r2SCAN ΔSCF run on HZO (HfZrO4) [Pc, no. 7], complex formed by La replacing Hf and Ta replacing Hf (LaHf–TaHf), polar orthorhombic phase, Hf and Zr in alternate (001) planes, charge 0, atom: Ta with 7 O at 1.88 to 2.24 Å, part of the defect (remark: such values missed their lab check, which had only other elements; the frozen core may make Ta's shifts 10 to 20% too large) finished: core-level Ta 4f binding-energy shift (relative to Ta on Hf's site at charge +1) = -0.25 eV, initial-state part of the Ta 4f shift (relative to Ta on Hf's site at charge +1) = -0.27 eV, final-state (screening) part of the Ta 4f shift (relative to Ta on Hf's site at charge +1) = 0.02 eV